Compound  Space group  Case  Functional  Lowest optical phonon at the zone centre (negative if imaginary) [cm⁻¹]
ordered Mg$_{0.5}$Hg$_{0.5}$SnAs$_{1.5}$P$_{0.5}$  P1, triclinic  +2.25% biaxial strain in (001), no Poisson relaxation  PET-OMat-S (machine-learned potential)  39.21